{"compound": "Hf2 N2 Se1", "space_group": "No. 164", "method": "hybrid DFT (HSE06)", "calculated direct gap Eg,dir [eV]": 2.818}
{"compound": "rutile GeO2", "space_group": "P42/mnm", "system": "(100) surface, 6.6 Å film", "method": "DFT (LDA)", "conduction band minimum below the vacuum level [eV]": 6.55}
{"compound": "ordered Si₀.₅Ge₀.₂₅Sn₀.₂₅", "space_group": "No. 160", "method": "DFT-PBEsol", "a-axis length [Å]": 4.085, "cell length c [Å]": 20.06}
{"compound": "3R-CaSi₂ (10-11) surface", "space_group": "No. 166", "system": "16.1-Å-thick slab", "method": "DFT (LDA)", "work function [eV]": 4.09}
{"compound": "Ni2 Pd1", "space_group": "No. 164", "system": "cobalt atom occupying a palladium lattice site, Co doping level: 11.1%", "method": "WC", "mean density of states in a window of roughly ±0.4 eV centred on EF [states/eV per atom]": 1.419, "spin polarization near EF [%]": -68.95, "net μ_spin per cell [Bohr magnetons]": 17.33, "maximum local spin moment [Bohr magnetons]": 1.951}
{"compound": "ordered HfSn₀.₅Si₀.₅O₄", "space_group": "No. 119", "method": "DFT-PBEsol", "remark": "doubtful", "orientationally averaged effective hole mass (harmonic average) [m_e]": 3.799}
{"compound": "Cd2Hg2ZnTe5", "space_group": "R3m", "method": "PET-OMAD-S (machine-learned potential)", "remark": "without LO-TO splitting", "highest phonon wavenumber at q = 0 (without LO–TO splitting) [cm^-1]": 181}
{"compound": "Cd1 Cu1 Mg1 O3", "space_group": "No. 8", "method": "MACE-MPA-0 (machine-learned potential)", "compression modulus [GPa]": 103}
{"compound": "O3 Ru1 Sr1 (100) surface", "space_group": "No. 62", "system": "5.5-Å-thick slab", "method": "MACE-MPA-0 (machine-learned potential)", "specific surface energy [J/m²]": 1.07}
{"compound": "Br4 F2 Mg3", "space_group": "No. 139", "system": "selenium atom occupying a bromine lattice site, sublattice concentration 1/16", "method": "DFT-PBEsol", "substitution energy [eV]": 2.30}
{"compound": "C1 Hf3 N3 Ti1", "space_group": "No. 99", "method": "r2SCAN+rVV10", "mean density of states in a window of roughly ±0.2 eV centred on EF [states/eV per atom]": 0.314}
{"compound": "2H-AlP (11-20) surface", "system": "9.7-Å-thick slab", "method": "DFT (LDA)", "remark": "doubtful: it includes the strain energy of another functional's geometry", "specific surface energy [J/m²]": 1.00}
{"compound": "ZnSnSb2", "space_group": "I-42d", "system": "(110) surface, 6.7 Å film", "method": "HSE03", "remark": "doubtful: the gap is so narrow that the bands may be crossed or inverted", "calculated energy band gap [eV]": 0.14, "experimental value": "bulk ZnSnSb2 (chalcopyrite, I-42d): band gap = 0.4 eV (298 K)"}
{"compound": "VMn", "space_group": "Pm-3m", "system": "(110) surface, 9.9 Å film", "method": "revPBE", "remark": "doubtful: it includes the strain energy of another functional's geometry", "specific surface energy [J/m²]": 2.98}
{"compound": "orthorhombic SnSe", "space_group": "No. 62", "system": "two-dimensional (2D) nanosheet, 3L", "method": "rev-vdW-DF2", "remark": "doubtful", "energy of cleavage [J/m²]": 0.47}
{"compound": "ordered ZnS₀.₅Se₀.₅", "space_group": "No. 160", "system": "neutral sulfur-on-selenium antisite, 28-atom supercell, elemental reference states", "method": "DFT-PBEsol", "E_f [eV]": -0.36}
{"compound": "O6 Pb1 Sr1 Ti1 Zr1", "space_group": "No. 82", "method": "DFT (r2SCAN)", "ω_max(Γ) of the simulation cell [cm^-1]": 807.9}
{"compound": "ordered CdZnSn₀.₅Ge₀.₅O₄", "space_group": "No. 25", "method": "DFT-PBE", "formation enthalpy [eV atom⁻¹]": -1.36}
{"compound": "In1 N3 Sc2", "space_group": "No. 71", "system": "neutral scandium-on-indium antisite, 30-atom supercell, elemental reference states", "method": "rSCAN", "remark": "doubtful: it includes the strain energy of another functional's geometry", "E_f [eV]": -4.68}
{"compound": "Ge1 Mo1 Si1", "space_group": "No. 65", "method": "DFT-PBEsol", "mean density of states in a window of roughly ±0.2 eV centred on EF [states/eV per atom]": 0.148}
{"compound": "Hf1 Te5", "system": "sulfur atom occupying a tellurium lattice site (next to 2 Hf and 1 Te) in a sheet, S doping level: 3.33%", "method": "DFT-PBE", "remark": "doubtful: the k-points may have missed a band edge, or a crossing of bands", "IP [eV]": 4.44}
{"compound": "As1 Ga1 In1 N1 (11-20) surface", "space_group": "No. 160", "system": "7.4-Å-thick slab", "method": "DFT-PBE", "conduction band minimum below the vacuum level [eV]": 4.39}
{"compound": "AgSrN", "space_group": "P42/mmc", "system": "S substituting for N, 1 in 8", "method": "DFT-PBE", "a-axis length [Å]": 4.171, "cell length c [Å]": 7.306, "average distance from the dopant site to its 2 nearest neighbors [Å]": 2.307, "ΔV_atom/V_atom [%]": 4.862}
{"compound": "Si-II", "system": "substitutional indium dopant, sublattice concentration 1/48", "method": "DFT-PBE", "mean density of states in a window of roughly ±0.4 eV centred on EF [states/eV per atom]": 0.373}